Computed values

Within RPBE//rev-vdW-DF2, HCOOH* → COOH* + H* on Mo(321) precovered with 6.3 Br/nm² (1.11 nm² cell) is found to have an E<sub>a</sub> of the reverse step, with the products adsorbed apart as the reference of 0.92 eV and a ΔE<sub>TS</sub> relative to the clean surface (gas-phase reference for both) of 1.23 eV.
Within r²SCAN+rVV10, SiMe3Cl adsorbed on zinc-blende ZnS(110), with one H2S for each top Zn, a third of them split into SH and H (coverage 0.82 per nm², intact) is found to have a distortion energy of the surface on adsorption of 0.01 eV, a distortion energy of the adsorbate, E<sub>dist</sub>,ads of 0.01 eV, an interaction energy (E<sub>int</sub>) of the distorted fragments, adsorbate and surface of -0.46 eV and an E<sub>ads</sub>,nl (nonlocal dispersion part of the adsorption energy) of -0.28 eV.
Within HSE06 on HSE06+D3(BJ) geometries, a Hf atom (bonded to 5 O at 1.97 to 2.11 Å; 3.2 Å from the defect's centre; 2.1 Å into the amorphous HfO2 from the interface) at an O dangling bond (backed by one Hf) (charge +1; 2.5 Å into the amorphous HfO2 from the interface) in a stack of HfO<sub>2</sub> (amorphous) on WS<sub>2</sub> (monolayer) (remark: one small model of the interface; atoms move off their sites) is found to have a Hf IAO charge (ground state) of 1.58 e.
Within r²SCAN+rVV10, polar orthorhombic (Pca21) HfO2 with Ca on 6.25% of the cation sites and compensating vacancies on 3.12% of the O sites ((001) film at 0% biaxial strain, one quasi-random Hf30Ca2O62 cell, uniform polarization reversal with oxygen crossing the cation planes, through Pbcm) (remark: not checked against measurements) is found to have an energy barrier for polarization reversal of 156.8 meV per formula unit, a total energy change on polarization reversal with the dopant configuration frozen of 0.0 meV per formula unit and a spontaneous polarisation along c, taken as half the switched charge of 64.7 μC/cm².
Within LC-ωPBE-D3(BJ)/SMD//B3LYP-D4 with no outer waters and a literature proton hydration energy, H⁺ release from aqueous [Ru(C<sub>2</sub>H<sub>3</sub>O<sub>2</sub>)(H<sub>2</sub>O)<sub>5</sub>]⁺ to form dissolved [Ru(C<sub>2</sub>H<sub>3</sub>O<sub>2</sub>)(OH)(H<sub>2</sub>O)<sub>4</sub>] (ligand, in any protonation state: acetate) (remark: the same calculation in ωB97M-V/SMD missed its lab check; the method's mean absolute error on like measurements is 4.1 log units) is found to have a negative base-10 logarithm of the acid dissociation constant at 25 °C of 13.3.
An O atom (bonded to 4 Zn at 1.96 to 2.03 Å) in a-In–Ga–Zn–O with cation ratio In:Ga:Zn = 2:1:3 (defect-free, quenched sample 4) was studied in HSE06 on r²SCAN geometries (remark: such values missed their lab check; a learned potential made the glass), where its ¹⁷O NMR quadrupolar coupling parameter C_Q equals 3.55 MHz.
A hafnium–zirconium defect pair (Hf<sub>La</sub>–Zr<sub>La</sub>) in hexagonal La<sub>2</sub>O<sub>3</sub> (in its lowest form at each charge) was studied in r2SCAN (remark: not checked against measurements), where its trace of the relaxation volume tensor for q = -1, E<sub>F</sub> at the VBM equals -9.3 Å^3 and its Ω<sub>rel</sub> for q = -1 with E<sub>F</sub> at the conduction-band minimum equals -9.6 Å^3.
The reaction Si-Si + HCl → Si-Cl + H-Si of one molecule with one Si-Si bond in x = 1.5 composition of a-SiOₓ modeled by Si<sub>44</sub>O<sub>66</sub> (at one 2.38 Å bond picked for a low transition state, with the attacked Si bonded to 3 O and 1 Si, and the leaving Si to 2 O and 2 Si at angles of 108°, 108° and 115° to the bond, at the transition state) was studied in r²SCAN+rVV10 (remark: the glass is a bond-switching model; other bonds change too; the highest of 2 saddles), where its net charge on the attacked Si by Bader partitioning equals 3.05 e, its Bader charge on the leaving Si atom equals 1.87 e, its partial charge (Bader) on the molecule's Cl equals -0.63 e and its net atomic charge of the transferred H from Bader analysis equals -0.63 e.
Within PBEsol + transition-state theory with r²SCAN vibrations, the MoSi<sub>2</sub>(103) surface Si vacancy (C11b, Mo/Si-terminated) (ideal cut) (remark: the same calculation in r2SCAN missed its lab check on pure metals' adatoms; this ideal face wouldn't be stable in equilibrium) is found to have a log10 of the defect diffusion coefficient along [010] in cm²/s at 300 °C of -11.7.
the reaction Cu(acac)2* → Cu(acac)* + acac* on Al-terminated θ-CuAl2(001) precovered with 3.8 CH3 per nm² (1.83 nm² cell, acac: acetylacetonate) was studied in rev-vdW-DF2 (remark: this method missed its lab check on clean surfaces' barriers; the surface itself rearranges; an adsorbed state may be short-lived; it may split as it lands; the search may have missed a lower arrangement of the layer), where its transition-state energy relative to the adsorbed reactant equals 0.37 eV.
the Pt(111)/w-Al<sub>0.67</sub>Sc<sub>0.33</sub>N(0001)/Pt(111) capacitor in short circuit (8 cation planes thick, ordered alloy with zigzag chains of the rarer cation, fcc Pt strained to fit the film, single domain, with In in place of all the outermost cations at its top interface, polarized toward the top interface) was studied in LDA on r²SCAN+rVV10 geometries (remark: the same calculation in HSE06 missed its lab check; a band edge is near the Fermi level in r2SCAN+rVV10, so carriers may spill into the film), where its electron Schottky barrier height with polarization pointing away from the interface equals 1.64 eV, its conduction-band offset from the electrode Fermi level (P toward the interface) equals 2.83 eV, its p-type Schottky barrier with polarisation pointing away from the interface equals 1.26 eV and its hole barrier height for polarization directed toward the interface equals 0.07 eV.
Hafnium-site manganese (Mn<sub>Hf</sub>) in zircon-type HfO<sub>4</sub>Si (charge -1, spin 2, about C2v symmetry, nucleus: O with 1 Si at 1.61 Å, 1 Hf at 2.07 Å and 1 Mn at 2.22 Å, 2.22 Å from the atom with the most spin, mean of 2 alike) was studied in r²SCAN on HSE06 geometries, where its ¹⁷O nuclear quadrupole coupling e²Qq/h equals -2.77 MHz and its site spin magnetisation (Voronoi-cell integration) equals 0.044 electrons.
Within HSE06-D3(BJ)//r²SCAN+rVV10, the etch step (*O)3Si(CH3) + HF(g) → (*O)2SiF(CH3) + *OH (HF breaking the Si-O back bond) on α-cristobalite SiO<sub>2</sub>(101) with 4.9 Si-CH<sub>3</sub> per 100 Å² (1.63 nm² cell) (remark: r2SCAN+rVV10 missed its lab check on barriers; a higher saddle may lie on the way; the saddle covers only a later part of the step) is found to have an activation energy E<sub>a</sub> with respect to the adsorbed reactant state of 1.34 eV and a TS energy relative to isolated reactants of 0.96 eV.
Within HSE06 on r²SCAN geometries, an O atom (bonded to 1 Ga and 2 Zn at 1.82 to 1.97 Å) in a-In–Ga–Zn–O with cation ratio In:Ga:Zn = 1:3:6 (defect-free, quenched sample 6) (remark: such values missed their lab check; a learned potential made the glass; the sign means little, as η is near 1) is found to have a ¹⁷O NMR quadrupolar coupling parameter C_Q of -4.79 MHz.
the aqueous cleavage of the Si-O bond of Si(OH)2-O in the ring Si(OH)2O(SiH2O)2 (a cluster model of strained SiO2) by F⁻ with NH4⁺ (3 further explicit waters, etchant at 1 mol/L, its parts already together, associative path) was studied in PBE0-D3(BJ)/SMD//B3LYP-D4 (remark: this method missed its lab check; the change with temperature is unreliable), where its common logarithm of the transition-state theory (TST) rate per bond per second with 1 molar pre-associated etchant at 80 °C equals 4.4.
Within HSE06, a gallium vacancy near the interface of Al<sub>2</sub>O<sub>3</sub> with the As-terminated (001) surface of In<sub>0.5</sub>Ga<sub>0.5</sub>As (5.4 Å into the In0.5Ga0.5As from interface 1, the upper As-terminated (001) face of In0.5Ga0.5As against Al2O3) (remark: one site in one model; one charge is only metastable; the defect moves or rebonds away from this site; this method missed its lab check) is found to have a defect transition level (+3/+1) above E<sub>V</sub> of In<sub>0.5</sub>Ga<sub>0.5</sub>As of -0.10 eV, a defect transition level (+2/+1) above E<sub>V</sub> of In<sub>0.5</sub>Ga<sub>0.5</sub>As of -0.31 eV, a defect transition level (+1/0) above E<sub>V</sub> of In<sub>0.5</sub>Ga<sub>0.5</sub>As of 0.84 eV and a defect transition level (+1/-3) above E<sub>V</sub> of In<sub>0.5</sub>Ga<sub>0.5</sub>As of 0.58 eV.